## 3C-silicon carbide [F-43m], point defect Mnᵢ, q = +2, spin state 2S = 5
DFT-PBEsol results
isotropic on-site force constant of Mn: 24.1 eV/Å²